Calculated properties

Formula  System  Method  Remark  Solute binding energy relative to a substitutional site in bulk HfO2, negative if bound [eV]
Si substitution for Hf at the (101) twin boundary in m-HfO2  substituting on the most compressed Hf site, charge 0, one solute atom per 0.82 nm²  DFT-r2SCAN  not checked against measurements  -0.61